First-principles data

[DFT (PBEsol)] Mn impurity at the fcc-Cu Σ13(431)[-111] STGB, Γ = 1/0.98 atoms/nm² (remark: only its sign in r2SCAN was checked against measurements): Rice-Wang change in work of separation per solute atom, solute left in its as-cleaved position (negative if embrittling) = 0.31 eV
[DFT (r2SCAN)] H at the Mo/TiN coincidence phase boundary, (110) plane of Mo against the Ti-terminated (111) plane of TiN, one impurity atom per 0.98 nm², near-coincidence match of 14:13 surface cells, in-plane rotation 0.8°, misfit accommodated by straining TiN 0.2% and -2.7% (remark: this method missed its lab check; an idealized interface, with no sites tried inside the TiN): Rice-Wang strengthening energy per solute atom (positive = strengthening, negative = embrittling), solute remaining on the TiN surface = -0.89 eV, change in work of separation per unit area, solute on the TiN fracture surface = -0.15 J/m2
[DFT (r2SCAN)] Al at the Σ13 (431)[-111] symmetric tilt grain boundary in bcc Mo, one solute atom per 1.01 nm² (remark: only its sign was checked against measurements): Rice-Wang ΔW_sep per solute, most favorable free-surface site on either side of the fracture (< 0 embrittling) = -0.82 eV, ΔW_sep (solute at its lowest-energy fracture-surface site) = -0.13 J/m2
[DFT (PBEsol)] Sb substituting for Si at the coincidence interface of tetragonal MoSi2(110) with Si-terminated 3C-SiC(111), one impurity atom per 0.71 nm², near-coincidence match of 4:9 surface cells, in-plane rotation 0.1°, misfit accommodated by straining SiC -2% and -2.3% (remark: the same calculation in r2SCAN missed its lab check; an idealized interface, with no sites tried inside the SiC; includes a transfer of charge that parted faces wouldn't have): Rice-Wang strengthening energy per solute atom (positive = strengthening, negative = embrittling), solute remaining on the SiC surface = -2.29 eV